## zircon-type HfSiO₄, vacant Hf site next to a vacant O site
PBE0 results
remark: the host may rearrange around v_Hf–v_O(+2)
(+2/0) thermodynamic transition level above the valence band edge: 1.59 eV

## 4H-SiC, Ga replacing C, Wyckoff position 2b at (1/3, 2/3, 0.44)
HSE06 results
(+2/+1) thermodynamic transition level above the valence band edge: 0.60 eV
(+2/+1) thermodynamic transition level below the conduction band edge: 2.54 eV
(+1/0) thermodynamic transition level above the valence band edge: 1.21 eV
(+1/0) thermodynamic transition level below the conduction band edge: 1.93 eV
(0/-1) thermodynamic transition level above the valence band edge: 1.67 eV
(0/-1) thermodynamic transition level below the conduction band edge: 1.47 eV
measured: SiC (4H, P63mc): defect level above the valence band 0.3 eV (for Ga, acceptor)